rev-vdW-DF2 predicts that the SiH3N(C(CH3)(NCH(CH3)2))(CH(CH3)2) adsorbate on the Co/Si-terminated CoSi(100) slab (remark: some starts fell apart, so it may be short-lived) has a closest N(ads)–Co(surf) contact of 1.97 Å, a closest N(ads)–Si(surf) contact of 2.05 Å, a closest Si(ads)–Co(surf) contact of 2.20 Å, a shortest Si(adsorbate)–Si(surface) bond length of 2.72 Å, a closest H(ads)–Co(surf) contact of 1.52 Å and a d_max(C-C) within the adsorbate of 1.53 Å.

rev-vdW-DF2 gives CH3N(CH3)CH2CH(O)N(CH3)CH3 on the (0001) surface of cobalt a closest N(ads)–Co(surf) contact of 2.31 Å, a closest O(ads)–Co(surf) contact of 1.98 Å, a largest C-N bond length inside the adsorbate of 1.49 Å, a C-C bond length of the adsorbed species of 1.53 Å and a d_C–O of the adsorbed species of 1.46 Å.